HfTiTaNbB8 (Pmmm, No. 47) by revTPSS -> calculated band gap 0.00 eV
NaLaO2 (I41/amd), (110) surface, 10.2 Å film by PBE+D3 -> calculated band gap 1.83 eV
zirconium trisulfide, sheet by HSE03 -> calculated band gap 1.76 eV
cubic SrZrO3 (Pm-3m) by GGA-PBE -> calculated band gap 3.32 eV
Ge3Si3N8 (R-3m, No. 166) by GGA-PBE -> calculated band gap 1.66 eV
In3GaTeSe3 (Cm, No. 8), sheet, 2 layers by HSE06@PBE -> calculated band gap 1.60 eV
KMnS2 (C2/c, No. 15), (001)-oriented surface, 9.7 Å film by GGA-PBE -> calculated band gap 0.00 eV
BiSbSe3 (R3m, No. 160), sheet, 2 layers by HSE -> calculated band gap 0.69 eV